baddeleyite (ZrO2), Be_Zr, defect charge of 0
functional: r²SCAN
remark: metastable, as the same atoms form a lower defect
net Bader charge of one oxygen atom located 4.3 Å from the centre of the defect: -1.35 e
net Bader charge of one oxygen atom located 5.9 Å from the centre of the defect: -1.34 e

corundum (Al2O3), Ca_Al–Hf_Al pair, defect charge of -2
functional: r²SCAN
net Bader charge of one oxygen atom located 2.9 Å from the centre of the defect: -1.57 e
net Bader charge of one aluminum atom located 3.0 Å from the centre of the defect: 2.50 e
net Bader charge of one oxygen atom located 3.1 Å from the centre of the defect: -1.62 e
q_Bader(O) averaged over 2 atoms 3.3 Å from the defect center: -1.63 e
net Bader charge of one oxygen atom located 3.5 Å from the centre of the defect: -1.56 e
net Bader charge of one aluminum atom located 3.7 Å from the centre of the defect: 2.06 e

hydroxylated m-HfO2(-111) slab with 2.3 singly coordinated and 2.3 bridge-bonded OH groups per nm² of surface, surface O atom (bonded to H and 3 Hf; 1.1 Å below the adsorbate-free surface's top heavy atom) beside reacted PCl3 (split into Cl2P (on Hf and O) and Cl (on Hf)), at a coverage of 0.76/nm²
functional: r2SCAN on r2SCAN+rVV10 geometries
remark: other products may be lower
ground-state QTAIM charge of O: -1.38 e
QTAIM charge of O in the presence of the core hole, including the hole's charge: -0.87 e

amorphous SiO2 surface with OH at an areal density of 4.1 nm⁻², surface O atom (bonded to H and Si, and to Al of the adsorbate; donating an H bond to O; 0.9 Å below the adsorbate-free surface's top heavy atom) beside the adsorbed product of the step O-H* + AlMe2(OiPr) → O-AlMe(OiPr)* + CH4, at a coverage of 0.69/nm²
functional: r2SCAN on r2SCAN+rVV10 geometries
remark: one small patch, and a learned potential made the glass; the surface is metastable, as it has a lower form; the product may have lower forms
ground-state QTAIM charge of O: -1.54 e
QTAIM charge of O in the presence of the core hole, including the hole's charge: -0.91 e

hydroxylated hexagonal La2O3(0001) surface at a coverage of 10.0 OH nm⁻², surface O atom (bonded to H and 3 La; donating an H bond to F; 0.2 Å below the adsorbate-free surface's top heavy atom) beside reacted ClF3 (split into ClF2 (on La) and F (on La)), at a coverage of 0.83/nm²
functional: r2SCAN on r2SCAN+rVV10 geometries
remark: one of several forms of this termination; the surface is metastable, as it has a lower form; other products may be lower
ground-state QTAIM charge of O: -1.36 e

HfZrO4 (Pc), F_O–Ti_Hf pair, +1 charge state, polar o-phase, Hf and Zr ordered on alternate (001) planes, O site with O–Hf = 2.04–2.13 Å (×2) and O–Zr = 2.17 Å (×1)
functional: r²SCAN
net Bader charge of one oxygen atom located 1.9 Å from the centre of the defect: -1.30 e
net Bader charge of one oxygen atom located 2.0 Å from the centre of the defect: -1.23 e
net Bader charge of one oxygen atom located 2.1 Å from the centre of the defect: -1.27 e
net Bader charge of one oxygen atom located 2.5 Å from the centre of the defect: -1.31 e
net Bader charge of one zirconium atom located 2.8 Å from the centre of the defect: 2.67 e
net Bader charge of one hafnium atom located 3.0 Å from the centre of the defect: 2.67 e

fluorinated ZnO(10-10) (wurtzite) with F at 11.9 per nm², surface O atom (bonded to 3 Zn; 2.7 Å below the adsorbate-free surface's top heavy atom) beside intact adsorbed acetylacetone (enol), at a coverage of 0.75/nm²
functional: r2SCAN on r2SCAN+rVV10 geometries
remark: the surface is metastable, as it has a lower form; at best metastable, as a reacted form is lower; a bond of the surface opens
ground-state QTAIM charge of O: -1.25 e
QTAIM charge of O in the presence of the core hole, including the hole's charge: -0.77 e